Computed values

When bulk CaRuO3 (Pnma) is measured, the band gap is 0 eV (a metal, no gap).
Q: What does hybrid DFT (HSE06) give for orthorhombic perovskite calcium ruthenium trioxide (001) (film thickness 7.9 Å)?
A: The calculated band-gap energy is 0.00 eV.

Task: estimate the WC result for the (010) surface of AgCdGaTe3 (space group Cm) (4.4 Å film).
Answer: calculated band-gap energy 1.95 eV

Q: What does hybrid DFT (HSE06) give for CaSc2Pt3 (101) (space group P4/mmm, no. 123) (film thickness 12.4 Å)?
A: The calculated band-gap energy is 0.00 eV.

Q: What does r2SCAN+D3(BJ) give for SnSiAs2S2 (space group P1)?
A: The calculated band-gap energy is 1.11 eV.

Task: estimate the hybrid DFT (HSE06) result for Ba3Sr3Sn2PbGe3 (space group C2).
Answer: calculated band-gap energy 0.00 eV

Task: estimate the hybrid DFT (HSE06) result for the (100) surface of ZrPd6Au2 (space group C2/m) (8.4 Å film).
Answer: calculated band-gap energy 0.00 eV

Task: estimate the hybrid DFT (HSE06) result for Ti3W2Zn (110) (space group P4/mmm, no. 123) (film thickness 6.7 Å).
Answer: calculated band-gap energy 0.00 eV

Task: estimate the DFT (r2SCAN) result for ordered Cd0.5Hg0.5S0.25Se0.75 (space group P3m1, no. 156) (remark: doubtful: the gap is so narrow that the bands may be crossed or inverted).
Answer: calculated band-gap energy 0.08 eV

Q: What does DFT (r2SCAN) give for Mg2TaN3 (010) (space group C2/m, no. 12) (film thickness 9.2 Å)?
A: The calculated band-gap energy is 0.87 eV.

Task: estimate the TM result for CsRbPdSe2 (space group Imm2).
Answer: calculated band-gap energy 1.00 eV

In experiments on AgCd2GaS4 (orthorhombic), the optical gap is 2.15 eV (300 K, n-type).
Task: estimate the hybrid DFT (HSE06) result for the (100) surface of AgCd2GaS4 (space group I-42m) (11.5 Å film).
Answer: calculated band-gap energy 2.18 eV

Task: estimate the DD-PBE0 result for Cd2Mg2SSe3 (space group Cm).
Answer: calculated band-gap energy 2.34 eV

Task: estimate the hybrid DFT (HSE06) result for YRh2Zn2 (101) (space group P4/mbm, no. 127) (film thickness 11.2 Å).
Answer: calculated band-gap energy 0.00 eV

Q: What does DFT (r2SCAN) give for the (100) surface of Cs4RuO4 (space group I4/m) (12.8 Å film) (remark: not the ground state)?
A: The calculated band-gap energy is 0.71 eV.

Q: What does v2-sregTM give for Ti2Te (001) (space group C2/m, no. 12) (film thickness 9.4 Å)?
A: The calculated band-gap energy is 0.00 eV.

Q: What does GAM give for BaSrAgBi (110) (space group F-43m, no. 216) (film thickness 8.6 Å)?
A: The calculated band-gap energy is 0.00 eV.

Task: estimate the hybrid DFT (HSE06) result for CsVS2 (space group C2/c).
Answer: calculated band-gap energy 1.60 eV

Task: estimate the M06-SX result for lithium tetraselenophosphate (Li3PSe4) (space group I-42m, no. 121).
Answer: calculated band-gap energy 3.29 eV

Task: estimate the r2SCAN+SOC result for Zn2Ga2Al3 (100) (space group C2/m, no. 12) (film thickness 11.4 Å).
Answer: calculated band-gap energy 0.00 eV

Q: What does PBEsol+D3(BJ) give for the (110) surface of NaCuC2 (space group P4/mmm) (13.1 Å film)?
A: The calculated band-gap energy is 1.24 eV.

Task: estimate the hybrid DFT (HSE06) result for the (100) surface plane of bismuth fluoride (BiF3) (space group Cmcm, no. 63) (film thickness 9.5 Å).
Answer: calculated band-gap energy 6.06 eV

Task: estimate the hybrid DFT (HSE06) result for BeHg3Te4 (space group P-43m, no. 215).
Answer: calculated band-gap energy 0.97 eV

Q: What does LAK give for TiRu4Si3 (space group Pmmm, no. 47)?
A: The calculated band-gap energy is 0.00 eV.

Q: What does PBEsol0 give for Sr3SnTe4 (space group Pmm2, no. 25)?
A: The calculated band-gap energy is 2.02 eV.